1. Rh1 Y1 Zn1, thin film exposing the (10-10) face, around 12 Å in thickness, indices relative to the ordered structure's axes: HSE06 density of states within about 0.2 eV of the Fermi level 0.300 states/eV per atom
2. Ge3 N8 Si1 Sn2 (Imm2), Bi substitutional on Ge (4-fold site), 1 in every 6 substituted: HSE12s (remark: doubtful) net spin moment of the cell 0.000 μB, largest spin moment on one atom 0.000 μB
3. Ir4 Mg1(110) surface (I4/m), 8.6 Å slab: LDA work function 5.20 eV
4. Cd1 S2 Te1 Zn2 (P3m1): r2SCAN volume 24.4 Å³ per atom
5. F4 In1 Sc1 (P-1), Ga substitutional on Sc, 1 in every 6 substituted: HSE06 theoretical widest gap near the Fermi level 3.643 eV, theoretical gap between filled and empty levels 3.643 eV
6. N8 Sc3 Ti5 (R-3m): PBEsol density of states within about 0.4 eV of the Fermi level 0.346 states/eV per atom
7. Cs1 In2 K3 O8 Sc2 (C2/m): HSE06 volume 14.9 Å³ per atom
8. Fe2 Ni7 (P-31m), Mn substitutional on Ni (next to 6 Fe and 6 Ni), 1 in every 21 substituted: r2SCAN substitution energy 0.23 eV
9. Al1 Mg1 Rh2(110) surface (P4/mmm), 6.4 Å slab: r2SCAN (remark: doubtful) density of states within about 0.2 eV of the Fermi level 0.556 states/eV per atom
10. Co1 Ga1 Pt1 Ti1 (I-4m2): PET-OMat-S (machine-learned potential) (remark: without LO-TO splitting) highest zone-center phonon frequency 263 cm⁻¹
11. NbW2Mo8 (C2/m), neutral Nb-on-W antisite, 33-atom cell: PBEsol density of states within about 0.4 eV of the Fermi level 0.550 states/eV per atom
12. Mg2NbN3 (C2/c): SevenNet-0 (machine-learned potential) shear modulus (Hill average) 59.95 GPa, Young's modulus (Hill average) 156.8 GPa, Poisson's ratio (Hill average) 0.308, longitudinal speed of sound in a polycrystal 7.327 km/s, transverse speed of sound in a polycrystal 3.859 km/s, elastic Debye temperature 551.8 K
13. Au1 Ir1 Ti1 (C2/m): GAM (remark: doubtful: it includes the strain energy of another functional's geometry) formation energy -0.31 eV per atom
14. Co2 Ni5 Pt2 (C2/m): PBEsol volume 11.6 Å³ per atom
15. Pd1 Pt4 V5 (P4/mmm): MACE-MPA-0 (machine-learned potential) bulk modulus 226 GPa
16. lithium oxide(001) surface (P4₂/mnm), 4.6 Å slab: GW (G0W0@r2SCAN) theoretical smallest direct gap 5.546 eV